{"compound": "Nb2Ta2CN(11-20)", "space_group": "P3m1", "system": "6.2 Å slab", "method": "HISS", "theoretical energy gap [eV]": 0.00}